Simulation summary

According to optB86b-vdW, a parallel bilayer of Bi2Se3 in AbCaB AbCaB stacking (stacking notation starts at the bottom, capitals mark anions) (remark: not checked against measurements; sensitive to the choice of valence shells) has an energy relative to AbCaB CaBcA stacking of 38.14 meV per unit cell and a vdW gap d_vdW (atomic plane to atomic plane) of 2.905 Å.